Computed values

* H_i point defect near the interface of a-HfO2 on a-In2O3, depth of 2.3 Å in amorphous In2O3 from interface 1, 1 O neighbor(s) in charge state +1, 2 In neighbor(s) in charge state -1: TASK (remark: one site in one model; shallow levels aren't counted; includes a wider rearrangement of the stack) stable charge q between the valence and conduction band edges of a-In2O3 1 e